First-principles data

Compound	Symmetry	Case	Method	Remark	Dislocation binding energy of the defect with charge 0, positive if attractive [eV]	Dislocation binding energy of the defect with charge -1, positive if attractive [eV]
cubic Si (elemental silicon)	Fd-3m	Pd on Si's site at the 30° Shockley partial, Burgers vector 1/6⟨112⟩, line along ⟨110⟩, glide plane (111), core structure: glide set, with its core atoms paired along the line, one defect per 15.4 Å of line	r2SCAN	this method missed its lab check	1.19	1.31